Calculated properties

ordered TaW0.5Mo0.5 in No. 225 was studied in EAM (force field), where its lowest ω_opt(Γ) (< 0 if imaginary) equals 133.1 cm⁻¹.

Within MACE-MPA-0 (machine-learned potential), TiAu3 in No. 221 is found to have a lowest ω_opt(Γ) (< 0 if imaginary) of 48.67 cm⁻¹.